Task: estimate the LDA + Landauer transport result for Co_Sc at the Σ3 (112)[1-10] STGB in L1₂ Al3Sc (with 1.22 solute atoms per square nanometre) (remark: the same calculation in r2SCAN missed its lab check on pure metals' clean boundaries; what a magnetic solute adds depends strongly on the functional; the functionals differ on the solute's moment; may not be converged; its magnetic state is unsure).
Answer: spin-resolved specific resistance (spin up) 3.91 fΩ m² and RA of the spin-down channel alone 3.91 fΩ m²

Q: What does PBEsol + Landauer transport give for the Co-doped Σ3 (111)[1-10] coherent twin grain boundary of fcc Ir (replacing Ir, 1.3 solute atoms per nm²) (remark: the same calculation in r2SCAN missed its lab check on pure metals' clean boundaries; the functionals differ widely on the added resistance; what a magnetic solute adds depends strongly on the functional; may not be converged)?
A: The spin-resolved specific resistance (spin up) is 0.333 fΩ m² and the RA of the spin-down channel alone is 0.211 fΩ m².

Task: estimate the PBEsol + Landauer transport result for Mn on the Si site at the (011) twin boundary in MnP-type NiSi (with 1.51 solute atoms per square nanometre) (remark: the same calculation in r2SCAN missed its lab check on pure metals' clean boundaries; the solute hardly binds there; the solute's site lies off the boundary plane; what a magnetic solute adds depends strongly on the functional; may not be converged).
Answer: spin-resolved specific resistance (spin up) 4.43 fΩ m² and RA of the spin-down channel alone 4.24 fΩ m²

Q: What does PBEsol + Landauer transport give for the Mn-doped Σ3 (112)[1-10] symmetric tilt grain boundary of fcc Cu (replacing Cu, 3.19 solute atoms per nm²) (remark: the same calculation in r2SCAN missed its lab check on pure metals' clean boundaries; what a magnetic solute adds depends strongly on the functional; may not be converged)?
A: The spin-resolved specific resistance (spin up) is 0.229 fΩ m² and the RA of the spin-down channel alone is 0.686 fΩ m².

Q: What does PBEsol + Landauer transport give for a symmetric Σ5 [001] tilt grain boundary on the (210) plane of CsCl-type NiAl containing Co in place of Al (with 5.45 solute atoms per square nanometre) (remark: the same calculation in r2SCAN missed its lab check on pure metals' clean boundaries; what a magnetic solute adds depends strongly on the functional; may not be converged)?
A: The spin-resolved specific resistance (spin up) is 2.00 fΩ m² and the RA of the spin-down channel alone is 2.90 fΩ m².